{"formula": "amorphous InGaZnO4", "case": "In atom (with a share of the trapped electrons; neighbours O at 2.10, 2.12 and 2.15 Å; nearest metal Ga at 3.12 Å; 1.69 Å from the defect) at an O vacancy (charge 0; the missing O was bonded to 3 In and 1 Ga; nearest metals In at 1.7 Å, In at 2.2 Å, Ga at 2.2 Å, In at 2.3 Å and Ga at 3.5 Å)", "xc": "DFT (r2SCAN)", "remark": "a learned potential made the glass; it may ionize in a larger cell", "sphere-projected s population difference for the same atom (defective minus defect-free)": 0.13}